Computed values

orthorhombic silicon carbodiimide nitride (Si2CN4) (space group Aea2, No. 41), point defect Sn_Si; r²SCAN; Bader charge on Sn for defect charge state q = 0: 2.25 e; Bader charge on Sn for defect charge state q = -2: 1.29 e
tetragonal ordered Ga0.5Al0.5Sb (space group P-4m2, No. 115), point defect Sn_Al, an ordered alloy; r2SCAN+rVV10; Bader charge on Sn for defect charge state q = +1: 0.39 e
cubic ordered Mg0.125Zn0.875Se (space group F-43m, No. 216), point defect Sn_Zn, an ordered alloy, on the 4b site with 4 Se neighbours at a mean 2.47 Å; r²SCAN; Bader charge on Sn for defect charge state q = +2: 1.33 e; Bader charge on Sn for defect charge state q = +1: 1.07 e; Bader charge on Sn for defect charge state q = 0: 0.92 e
(001) SnF4, top Sn atom (originally bonded to 6 F) carrying 2 Br (the surface has 2 F fewer), 1.65 nm² cell; r2SCAN+rVV10 (remark: a state may be metastable); Bader atomic charge of Sn: 2.46 e; combined Bader charge of the ligands: -0.76 e; displacement of the Sn atom away from the surface: 0.40 Å; length of the shortest bond between Sn and a surface atom: 2.03 Å; number of bonds still linking the Sn atom to the surface: 3
bare rutile SnO2(110), top Sn atom (originally bonded to 5 O) carrying 1 dmae (the surface has 1 H on its O atoms; dmae = 2-dimethylaminoethoxide), 1.29 nm² cell; r2SCAN+rVV10 (remark: a state may be metastable; sensitive to the slab's thickness); Bader atomic charge of Sn: 2.52 e; combined Bader charge of the ligands: -0.48 e; displacement of the Sn atom away from the surface: 0.23 Å; length of the shortest bond between Sn and a surface atom: 2.04 Å; number of bonds still linking the Sn atom to the surface: 5